DFT results

Formula  System  Method  Remark  Shear domain wall width (Frenkel-Kontorova model) [nm]
antiparallel BL HfS$_{2}$ in the AbC AcB → AbC BaC sliding transition  under -2% biaxial strain, stacking listed bottom to top, anions in uppercase  rev-vdW-DF2  the same calculation in r2SCAN+rVV10 missed its lab check; sensitive to the choice of valence shells  4.87
antiparallel BL HfSe$_{2}$ in the AbC AcB → AbC BaC sliding transition  at 8 GPa vertical pressure, sites listed from the bottom up, capitals for anions  LDA  the same calculation in r2SCAN+rVV10 missed its lab check  2.11
parallel-aligned MoSe$_{2}$ bilayer undergoing in-plane interlayer translation from AbA BcB to AbA CaC registry  at 0.5 GPa vertical pressure, sites listed from the bottom up, capitals for anions  r2SCAN+rVV10  this method missed its lab check  3.70
antiparallel BL ZrSe$_{2}$ in the AbC AcB → AbC BaC sliding transition  at 2 GPa vertical pressure, sites listed from the bottom up, capitals for anions  LDA  the same calculation in r2SCAN+rVV10 missed its lab check; rough, as the gap is nearly or fully closed  3.22
R-type (parallel) bilayer InSe sliding from the AbbA BccB state to the AbbA CaaC state  under -4% biaxial strain, stacking listed bottom to top, anions in uppercase  rev-vdW-DF2  the same calculation in r2SCAN+rVV10 missed its lab check; sensitive to the choice of valence shells  3.82
parallel-aligned MoS$_{2}$ bilayer undergoing in-plane interlayer translation from AbA BcB to AbA CaC registry  at 2 GPa vertical pressure, sites listed from the bottom up, capitals for anions  LDA  the same calculation in r2SCAN+rVV10 missed its lab check  2.67
parallel-aligned WSe$_{2}$ bilayer undergoing in-plane interlayer translation from AbA BcB to AbA CaC registry  at 8 GPa vertical pressure, sites listed from the bottom up, capitals for anions  r2SCAN+rVV10  this method missed its lab check  2.18
bilayer α-In$_{2}$Se$_{3}$ (tetrahedral sides facing away from each other) sliding from AbBcA BaCcB to AbBcA CbAaC stacking  at 1 GPa vertical pressure, sites listed from the bottom up, capitals for anions  r2SCAN+rVV10  this method missed its lab check; a layer's own planes slip at some shifts, so it may keep its form only by symmetry  2.83